r2SCAN+rVV10 predicts that monoclinic VCoSe4 (No. 8) has an elastic modulus c44 of 41.9 GPa, an elastic modulus c55 of 17.8 GPa, an elastic modulus c66 of 27.5 GPa, an elastic modulus c15 of -3.9 GPa, an elastic modulus c25 of -8.7 GPa and an elastic modulus c35 of -33.3 GPa.

DFT-r2SCAN gives Y6CuSe5 (C2/m) a reflection dip wavelength λ_dip of 390 nm and a reflectivity at the bottom of the spectral dip of 18 %.